Simulation summary

1. Cu3S2Se [P-6m2], +1.2% [0001] uniaxial strain: DFT (LDA) electronic DOS in a window of about ±0.4 eV centered on the Fermi energy 0.302 states/eV per atom, ΔE vs. the undeformed cell 1.187 meV/atom, uniaxial stress (tension positive) 1.862 GPa
2. Zr5HfN6 [C2/m]: DFT-PBEsol electronic DOS in a window of about ±0.4 eV centered on the Fermi energy 0.305 states/eV per atom, G_H 162.2 GPa, polycrystalline Young's modulus (Hill) 405.9 GPa
3. ordered Ta0.5Nb0.5N [Pmm2], ordered Pmm2 structure with 33% unlike-atom pairs: DFT-PBE electronic DOS in a window of about ±0.4 eV centered on the Fermi energy 0.087 states/eV per atom, energy relative to the Pmm2 ordering with 17% unlike pairs -1.139 meV/atom
4. Pt3TaS6Se2 [P2/m], +2% (100) biaxial strain: optB88-vdW (remark: doubtful: the average over energy may be far from the value at the Fermi level itself, and can even change the other way) electronic DOS in a window of about ±0.4 eV centered on the Fermi energy 0.341 states/eV per atom
5. Ti2Hf4C3N3 [Pm], [001], [010] shear strain component = +4.5%: DFT-PBEsol electronic DOS in a window of about ±0.4 eV centered on the Fermi energy 0.269 states/eV per atom, ΔE vs. the undeformed cell 14.30 meV/atom, shear component of the stress tensor 9.118 GPa
6. Co3Mn3S8 [R-3m], +1.2% (0001) biaxial strain: DFT-PBE electronic DOS in a window of about ±0.4 eV centered on the Fermi energy 0.590 states/eV per atom, spin polarization near the Fermi level 20.34 %, maximum site-projected spin moment 2.950 μB, ΔE vs. the undeformed cell 1.750 meV/atom, mean in-plane stress σ_∥ (positive = tensile) 1.601 GPa
7. MnB4 [Immm], spins alternating (110) planes: DFT-PBE electronic DOS in a window of about ±0.4 eV centered on the Fermi energy 0.299 states/eV per atom, maximum site-projected spin moment 0.000 μB
8. VHfSe4 [Pc]: DFT (r2SCAN) electronic DOS in a window of about ±0.4 eV centered on the Fermi energy 0.380 states/eV per atom, spin polarization near the Fermi level 71.55 %, maximum site-projected spin moment 1.691 μB